Calculated properties

| Compound | Space group | Theory | Result |
|---|---|---|---|
| (001)-oriented Bi1 O2 Sc2 surface | #139 | r²SCAN | work function 5.30 eV |
| (01-13)-oriented Mo3 Nb4 W2 surface | #164 | r²SCAN | surface energy σ 2.87 J/m² |
| CdSiSb2 | I-42d | Boltzmann equation in r²SCAN+rVV10 | off-diagonal share of the lattice thermal conductivity at 300 K from r2SCAN Boltzmann transport 1.69 %; ratio of maximum to minimum directional lattice thermal conductivity at 300 K from the Boltzmann transport equation with the r2SCAN functional 1.12; lattice contribution to the thermal conductivity along the least conducting axis at 300 K, calculated by solving the BTE with the r²SCAN functional 5.45 W/(m·K); mean ratio of phonon line width to phonon frequency at 300 K (DFT-BTE, r2SCAN) 1.00 %; average lattice thermal conductivity at 300 K from the Boltzmann transport equation with r2SCAN 5.88 W/(m·K) |
| Ba1 Cu1 S3 Sc1 | #63 | AMSET (on r²SCAN's bands) | photodiode electron mobility μn 24.2 cm² V⁻¹ s⁻¹; photodiode hole mobility μh 19.6 cm² V⁻¹ s⁻¹ |